Ag₂Te₂S (C2/m, monoclinic) was studied in optB86b-vdW, where its calculated band gap E_g equals 0.00 eV.